amorphous InGaZnO4 (cooled at 3 K/ps), O atom (bonded to 2 In and 1 Ga at 1.82 to 2.20 Å), defect-free, quenched sample 7 | HSE06 on r²SCAN geometries (remark: such values missed their lab check; a learned potential made the glass) | quadrupole coupling C_Q of ¹⁷O: 5.59 MHz
4H-SiC, Si-site Mn, 4H polytype, charge 0, spin 3/2, on the hexagonal site of Si, about C3v symmetry, nucleus: Mn with 4 C at 1.96 to 2.00 Å, part of the defect and with the most spin | DD-PBE0 on HSE06 geometries (remark: transition-metal guests' couplings missed their lab check; may be spin-contaminated; the orbital term is left out, and may be large) | isotropic ⁵⁵Mn hyperfine coupling a: -69.0 MHz | axial ⁵⁵Mn hyperfine coupling b (A∥ = a + 2b): 31.0 MHz
aniline adsorbed on α-quartz SiO2(0001) with 9.7 geminal silanols per nm², coverage 0.70 per nm², intact | RPA@PBEsol//r²SCAN+rVV10 (remark: the same calculation in CCSD(T)-corrected RPA+rSE missed its lab check) | adsorption energy (negative if bound): -0.51 eV
gallium nitride (GaN), Ga-site Fe adjacent to a missing N atom, charge +1, spin 5/2, about Cs symmetry, nucleus: Ga with 4 N at 1.94 to 1.95 Å, 3.2 Å from the atom with the most spin | DD-PBE0 on HSE06 geometries | quadrupole coupling eQVzz/h of ⁶⁹Ga: 3.96 MHz | net spin on the atom (in its Voronoi cell): 0.014 electrons
zinc blende AlN with Cr on 25% of the cation sites, stress-free, one quasi-random Al36Cr12N48 cell | DFT (PBEsol) (remark: not checked against measurements; a structure has almost no gap, so the k-mesh may be too coarse; an electronic state is unsure) | energy relative to the wurtzite phase: -14.4 meV per formula unit
ScRhGe in Pnma, r2SCAN structure, axes b < a < c | LAK | ballistic conductance per area (across the (111) plane): 0.291 ×10¹⁵ S/m²
a-InGaZnO (In:Ga:Zn = 2:2:1), O atom (bonded to 1 In, 1 Ga and 1 Zn at 1.84 to 2.14 Å), defect-free, quenched sample 5 | HSE06 on r²SCAN geometries (remark: such values missed their lab check; a learned potential made the glass) | quadrupole coupling C_Q of ¹⁷O: 4.16 MHz
monoclinic HfO2 in No. 14, Hf-site Sn adjacent to a missing O atom, charge +1, spin 1/2, on the O site with 3 Hf at a mean 2.08 Å, about C1 symmetry, nucleus: O with 3 Hf at 2.14 to 2.21 Å and 1 Sn at 2.18 Å, 2.18 Å from the atom with the most spin | PBEsol on HSE06 geometries (remark: this charge is never the stable one) | isotropic ¹⁷O hyperfine coupling a: -58.8 MHz | axial ¹⁷O hyperfine coupling b (A∥ = a + 2b): -13.4 MHz | quadrupole coupling eQVzz/h of ¹⁷O: -2.33 MHz | net spin on the atom (in its Voronoi cell): 0.094 electrons
anatase-structured TiO2, (101) film at 0% biaxial strain, space group I41/amd, the ideal anatase cell's axes | PBEsol on r²SCAN+rVV10 geometries (remark: not checked against measurements) | mean Born effective charge of Ti along a: 6.56 e | mean Born effective charge of Ti along b: 6.56 e | mean Born effective charge of Ti along c: 5.73 e | mean Born effective charge of O along a: -3.28 e | mean Born effective charge of O along b: -3.28 e | mean Born effective charge of O along c: -2.87 e
substitutional Ru on the Cu site in amorphous Cu50Zr50, mean over sites | RPBE on r²SCAN geometries (remark: not checked against measurements; a learned potential made the glass; only 1 site gave a value; sites were chosen for an easy hop of the host's atom) | binding energy to a neighbouring Cu vacancy (positive if they attract): 0.13 eV
NiSi2, (553) surface, fluorite structure, unreconstructed, terrace ending in a whole Si-Ni-Si layer, vicinal to (111), second lowest-energy edge termination in PBEsol at midway chemical potentials, whose least coordinated atom is Ni with 4 neighbours, with 1 fewer Si atom per period than the crystal and its terraces would have | DFT (PBEsol) (remark: not checked against measurements) | work function: 4.7 eV
gas-phase dissociative electron attachment e⁻ + SiF4(NHMe2) → SiF3(NHMe2) + F⁻ | r²SCAN-D4//ωB97X-D3(BJ) (remark: not checked against measurements) | thermochemical threshold energy at 0 K: 3.35 eV